| compound | method | remark | site-to-site jump frequency per path along the easiest direction at 25 °C [s⁻¹] | site-to-site jump frequency per path along the easiest direction at 100 °C [s⁻¹] | site-to-site jump frequency per path along the easiest direction at 250 °C [s⁻¹] | site-to-site jump frequency per path along the easiest direction at 400 °C [s⁻¹] |
|---|---|---|---|---|---|---|
| a single Mo adatom on Mo(110) with Ta in a quarter of its top layer | transition-state theory on PBEsol with r2SCAN+rVV10's prefactor | not checked against measurements; the added element's arrangement is assumed | 1.7e-07 | 0.0012 | 29 | 7700 |
| single Cu adatom on the Cu_0.75Mn_0.25 surface alloy on Cu(100) (alloyed in the top layer only) | transition-state theory on PBEsol | not checked against measurements; the added element's arrangement is assumed | 130 | 17000 | 4.2e+06 | 8.9e+07 |
| one Ru ad-atom on Ru(0001) covered by 1.0 ML of pseudomorphic Co | transition-state theory on PBEsol | not checked against measurements; the adatom is metastable, as it's lower once it enters or rearranges the surface; a lower route may have been missed; it's partly embedded in the top layer; functionals disagree on its spin; the added element's arrangement is assumed | 8400 | 500000 | 5.4e+07 | 7.1e+08 |
| isolated Mo adatom on Co(0001) under 1.5% biaxial tensile strain | transition-state theory on RPBE | not checked against measurements; functionals disagree on its spin | 1.4e+07 | 1.7e+08 | 2.8e+09 | 1.4e+10 |